{"formula": "monoclinic HfO2", "sg": "P21/c", "case": "C on O's site, on the O site with 3 Hf neighbours at a mean 2.08 Å, net spin 0 μB at charge +4 and 1 μB at charge +3, in a metastable form at charge +4", "xc": "DD-r²SCAN", "remark": "it has rearranged away from the named sites; such barriers missed their lab check, and real ones can be far lower", "Marcus capture barrier (electron capture at charge +4) [eV]": 1.00}